Calculated properties

Calculations on the Ga⁺ + O$_2$CH + 2e⁻ product channel in the electron ionization of gas-phase Ga(O$_2$CH) with r²SCAN-D4//ωB97X-D3(BJ) (remark: not checked against measurements) yield a thermodynamic threshold (T = 0 K) of 10.70 eV.

With r²SCAN+rVV10, we obtain for the reaction SiHCl3(g) + H* → SiHCl2* + HCl(g) (exchange with a surface group; the two bonds swap partners) at a surface Ge atom next to Si on H-covered Si(001)-2×1 (in-plane supercell area 2.36 nm²) a R(Si-Ge) in the transition-state geometry, new bond of 2.79 Å, a R(Cl-H) in the transition-state geometry, new bond of 1.88 Å, a transition-state interatomic distance of the Si–Cl bond broken in the reaction of 2.84 Å, a transition-state interatomic distance of the Ge–H bond broken in the reaction of 1.83 Å and a lower bound on the imaginary vibrational wavenumber of the transition state of 546 cm^-1.